crystal, space group, theory, density of states within about 0.2 eV of the Fermi level [states/eV per atom]
MgCd4O5, I4/mmm, DFT-LDA, 0.167